Calculated properties

Germanium substituting for aluminum (GeAl) in ordered In0.5Al0.25Ga0.25S0.25Se0.75 in P3m1 (1-in-4 replacement) was studied in r2SCAN+rVV10 (remark: doubtful: it includes the strain energy of another functional's geometry), where its substitution energy equals 2.1 eV.
Within r2SCAN+rVV10, C40 tantalum digermanide is found to have a DOS within ~0.2 eV of E_F of 0.358 states/eV per atom.
Pd5PtSi3 in Amm2 was studied in DFT-PBE, where its bulk modulus B_0 equals 183 GPa.
Within WC, the (010) ordered W0.5Mo0.5 surface in Cmmm (4.5 Å slab) (remark: doubtful: it includes the strain energy of another functional's geometry) is found to have a surface formation energy of 3.2 J/m².
NaAg3Sb4Se7S in R3m was studied in DFT-PBEsol, where its theoretical band gap E_g equals 0.0 eV.
Within HSE06@PBE, a two-dimensional (2D) nanosheet of ordered SnSe1.25S0.75 in Cm (1 layer thick) is found to have a theoretical minimum direct band gap of 1.586 eV.
Within PBE+D3(BJ), ordered WS1.75Te0.25 in Cm is found to have a theoretical minimum direct band gap of 1.482 eV.
Within DFT-PBE, FeLaSi in P4/nmm is found to have a DOS within ~0.2 eV of E_F of 0.895 states/eV per atom.
IrO4Ti in Cmmm was studied in DFT-PBEsol, where its enthalpy of formation equals -1.9 eV/atom.
A two-dimensional (2D) nanosheet of germanium(IV) selenide (GeSe2) was studied in DFT-PBE, where its E_vac − E_CBM equals 4.4 eV.
Within PBE+D3(BJ), a neutral molybdenum self-interstitial (Mo_i) in ordered W0.5Mo0.5O2 in P-6m2 (pure-element reservoirs, 24-atom supercell) is found to have an energy of formation of 4.8 eV.
Within optB88-vdW, N substituting for O (3-fold site) in HfO2 in Pca21 (1 in 16) (remark: doubtful: it includes the strain energy of another functional's geometry) is found to have a substitution energy of 5.0 eV.